First-principles data

Crystal & Symmetry & Method & Atomic volume [Å³ per atom] \\
\hline
Bi$_2$NdNa$_3$S$_6$ & C2/m & DFT (r2SCAN) & 24.1 \\
SnAl$_5$Ca$_2$Sr$_3$ & P$\bar{6}$m2 & DFT (r2SCAN) & 27.6 \\
Rb2AgNp3S8 & P1 & r²SCAN+rVV10 & 30.2 \\
RhV$_2$Ta & P4$_2$/mmc & DFT (r2SCAN) & 14.7 \\
AlCuMg & Fmmm & DFT (r2SCAN) & 15.7 \\
ZnCrY$_2$As$_2$O$_2$ & P$\bar{4}$m2 & DFT (r2SCAN) & 17.2 \\
Sn$_2$Ga$_3$CuCa$_3$ & P$\bar{6}$2m & DFT (r2SCAN) & 22.6 \\
Mn4Co11Ge5 & R-3m & DFT (r2SCAN) & 11.5 \\
Sr2BiInO6 & Pn-3 & DFT (r2SCAN) & 14.3 \\
RhTi$_3$Ge$_2$ & Immm & DFT (r2SCAN) & 15.7 \\
Ti2TaC2 & C2/c & DFT (r2SCAN) & 12.5 \\
Pd$_4$Sr$_2$As$_3$P & P$\bar{4}$m2 & DFT (r2SCAN) & 19.6 \\